Simulation summary

| compound | system | theory | remark | result |
|---|---|---|---|---|
| F-43m phase of BAs with Be-for-B substitution at 3.12% of the B positions (doping level 1.1×10²¹ cm⁻³) | periodic dopants in charge state q = 0, undoped lattice parameters from r2SCAN, w/o SOC | LAK on r2SCAN geometries | not checked against measurements | VBM position above EF in the charged, jellium-compensated undoped cell with the same hole count 0.385 eV |
| CdTe (F-43m) with As on 3.12% of the Te sites (4.5×10²⁰ cm⁻³) | periodic array of neutral dopants, at the undoped r2SCAN+rVV10 lattice, no spin-orbit coupling | TASK on r2SCAN geometries | not checked against measurements | VBM position above EF 0.113 eV; Fermi level position below the conduction band minimum 2.028 eV |
| F-43m BAs containing 5.7×10²⁰ cm⁻³ of Be_B defects (1.56% of B sites) | periodic dopants in charge state q = 0, undoped lattice parameters from r2SCAN, w/o SOC | DFT (r2SCAN) | not checked against measurements | VBM position above EF in the charged, jellium-compensated undoped cell with the same hole count 0.252 eV |
| F-43m phase of AlAs with C-for-As substitution at 6.25% of the As positions (doping level 1.4×10²¹ cm⁻³) | periodic dopants in charge state q = 0, undoped lattice parameters from r2SCAN, w/o SOC | HSE06 on r2SCAN geometries | not checked against measurements | VBM position above EF in the charged, jellium-compensated undoped cell with the same hole count 0.241 eV |